Simulation summary

- Na2In2Te3Se in C2: r2SCAN+rVV10 mean Bader atomic volume of sodium 11.3 Å^3, mean Bader atomic volume of indium 23.4 Å^3, mean Bader atomic volume of tellurium 55.1 Å^3, mean Bader atomic volume of selenium 45.0 Å^3
- Mg2AsPO7 in Cm: r²SCAN mean Bader atomic volume of magnesium 4.9 Å^3, mean Bader atomic volume of arsenic 6.8 Å^3, mean Bader atomic volume of phosphorus 2.7 Å^3, mean Bader atomic volume of oxygen 14.8 Å^3
- NbNiB2 in Pnma: r²SCAN mean Bader atomic volume of niobium 11.9 Å^3, mean Bader atomic volume of nickel 10.3 Å^3, mean Bader atomic volume of boron 8.1 Å^3
- MnGa in I4/mmm: r²SCAN mean Bader atomic volume of manganese 13.6 Å^3, mean Bader atomic volume of gallium 18.0 Å^3
- K2F13 in P-1: r²SCAN mean Bader atomic volume of potassium 20.2 Å^3, mean Bader atomic volume of fluorine 14.5 Å^3
- Ca2In3Sn3 in Pmmm: r²SCAN mean Bader atomic volume of calcium 14.4 Å^3, mean Bader atomic volume of indium 28.2 Å^3, mean Bader atomic volume of tin 32.0 Å^3
- Ag6RuF12 in R-3: r²SCAN mean Bader atomic volume of silver 18.7 Å^3, mean Bader atomic volume of ruthenium 10.2 Å^3, mean Bader atomic volume of fluorine 13.7 Å^3
- PdCu14Al in Amm2: r²SCAN mean Bader atomic volume of palladium 16.9 Å^3, mean Bader atomic volume of copper 11.8 Å^3, mean Bader atomic volume of aluminum 6.8 Å^3
- Cs2RbGa9 in I-4m2: r²SCAN mean Bader atomic volume of cesium 33.7 Å^3, mean Bader atomic volume of rubidium 26.5 Å^3, mean Bader atomic volume of gallium 23.6 Å^3
- Na2CuMnI6 in R3: r2SCAN+U+rVV10 mean Bader atomic volume of sodium 9.9 Å^3, mean Bader atomic volume of copper 19.2 Å^3, mean Bader atomic volume of manganese 13.4 Å^3, mean Bader atomic volume of iodine 48.5 Å^3
- ordered Mg0.2Zn0.8Rh in P4/mmm: r²SCAN mean Bader atomic volume of magnesium 5.0 Å^3, mean Bader atomic volume of rhodium 17.7 Å^3, mean Bader atomic volume of zinc 10.5 Å^3
- MgZn2Ga6 in C2/c: r²SCAN mean Bader atomic volume of magnesium 7.5 Å^3, mean Bader atomic volume of zinc 16.4 Å^3, mean Bader atomic volume of gallium 20.3 Å^3